Simulation summary

HSE06 on r²SCAN geometries predicts that an O atom (bonded to 1 In, 1 Ga and 1 Zn; 3.31 Å from the defect) at an O vacancy (charge 0; the missing O was bonded to 1 In, 2 Ga and 1 Zn; nearest metals Zn at 1.5 Å, Ga at 1.7 Å, Ga at 2.3 Å, In at 2.4 Å and Ga at 3.7 Å) in underdense amorphous InGaZnO4 of density 5.53 g/cm³ (remark: such values missed their lab check; a learned potential made the glass) has a ¹⁷O quadrupolar coupling constant C_Q of 5.26 MHz.